DFT results

When a Ru-on-W substitution in orthorhombic WO3 in No. 60 (1 out of 8) is calculated with B1WC (remark: doubtful: the moment doesn't fit the electron count, so bands are partly filled on this k-mesh), the computed energy of the lowest unoccupied state relative to the highest occupied state is 0.000 eV, the total spin magnetic moment of the cell is 1 μB and the maximum spin magnetic moment on a single atom is 0.592 μB.

When CaSn2Bi2 in Cmcm is calculated with r²SCAN+D3(BJ), the density of states within about 0.4 eV of the Fermi energy is 0.376 states/eV per atom.

We ran r2SCAN on RbSrSb in P4/nmm and found that its mean atomic volume is 46 Å³ per atom.

When a neutral Li interstitial in LiBa3Ru2O9 in No. 164 (30-atom cell, chemical potentials of the pure elements) is calculated with r2SCAN, the defect formation enthalpy ΔHf is -1.4 eV.

We ran MACE-MPA-0 (machine-learned potential) on the (110) surface of MnFeAl2 in Fm-3m (6.1 Å film) and found that its specific surface energy is 1.7 J/m^2.

We ran PBEsol on a neutral Ge antisite on the Ag site in BaMg2AgGe in No. 107 (25-atom supercell) and found that its density of states within about 0.4 eV of the Fermi energy is 0.393 states/eV per atom.

When Y6CoCu5 in Immm is calculated with r2SCAN, the mean atomic volume is 20 Å³ per atom.

We ran PBEsol on a neutral Y vacancy (site 2 of 2) in Y6GaTe5 in C2/m (36-atom cell) and found that its density of states within about 0.4 eV of the Fermi energy is 0.393 states/eV per atom.

When Ca5ZnPb3 in No. 193 is calculated with HSE03, the computed bandgap energy is 0.0 eV.

We ran HSE06 on Mg7AlPt4 in No. 12 (small pair separation) (remark: doubtful: it includes the strain energy of another functional's geometry) and found that its pair interaction energy E_int (negative values indicate attraction) is -0.111 eV.

We ran PBEsol on the Sr2Pd2Ga (100) surface in No. 71 (slab thickness = 6.5 Å) and found that its density of states within about 0.2 eV of the Fermi energy is 0.630 states/eV per atom.

We ran r²SCAN+D3(BJ)-ATM on a neutral Cu vacancy in Li2Cu2TeO6 in C2/m (33-atom cell, from the pure elements) (remark: doubtful: it includes the strain energy of another functional's geometry) and found that its defect formation enthalpy ΔHf is 2.5 eV.

We ran HSE06 on the Zr2PtSi2 (100) surface in No. 127 (slab thickness = 9.5 Å) and found that its computed bandgap energy is 0.0 eV.

When a neutral W monovacancy (next to 6 Al, 4 Pt and 2 W) in WPtAl in No. 119 (24-atom supercell) is calculated with r²SCAN+rVV10, the density of states within about 0.4 eV of the Fermi energy is 0.514 states/eV per atom.

We ran rVV10 on a neutral Se antisite on the Pd site (site 2 of 2) in PtPd3Se8 in No. 12 (36-atom supercell) and found that its density of states within about 0.4 eV of the Fermi energy is 0.396 states/eV per atom.

We ran r2SCAN on the LaY4 (0001) surface in No. 166 (slab thickness = 14.4 Å) and found that its avg. NN distance rNN is 3.533 Å, its slab thickness between the outermost nuclei is 11.67 Å and its minimum interatomic distance is 3.505 Å.

When a La-on-Sr substitution (next to 6 Ba and 8 Sr) in Ba3Sr4 in No. 139 (1 out of 20) is calculated with r2SCAN, the lattice parameter a is 4.950 Å, the c lattice constant is 33.72 Å, the average bond length at the dopant site (14 nearest neighbors) is 4.431 Å and the atomic volume change ΔΩ/Ω0 is -1.333 %.

When the V6WO12 (11-20) surface in No. 148 (slab thickness = 8.9 Å) is calculated with r²SCAN+rVV10 (remark: doubtful: the gap is so narrow that the bands may be crossed or inverted), the computed bandgap energy is 0.1 eV.

We ran PBEsol on the Ca2YZn3 (110) surface in No. 123 (slab thickness = 5.0 Å) and found that its density of states within about 0.2 eV of the Fermi energy is 0.832 states/eV per atom.

We ran r2SCAN on Zr6RuSi2 in No. 189 and found that its mean atomic volume is 20 Å³ per atom.

When the CaAg2Se2 (11-20) surface in No. 164 (slab thickness = 4.3 Å) is calculated with HSE06, the specific surface energy is 0.4 J/m^2.

We ran r2SCAN on a C-on-N substitution (site 2 of 2) in Hf4CrN3 in No. 194 (dopant: C, 5.56%) and found that its density of states within about 0.4 eV of the Fermi energy is 0.372 states/eV per atom, its DOS spin polarization near EF is 24.51 %, its total spin magnetic moment of the cell is 16.5 μB and its maximum spin magnetic moment on a single atom is 3.025 μB.

We ran OFR2 on Ba2Sr3InGa5 in No. 187 and found that its density of states within about 0.4 eV of the Fermi energy is 0.579 states/eV per atom.

We ran r2SCAN on a neutral Sn monovacancy (next to 3 Si and 1 Sn) in SiSn in No. 10 (24-atom supercell) and found that its average nearest-neighbor outward relaxation at the defect site is -0.617 Å and its largest displacement of a host atom is 2.451 Å.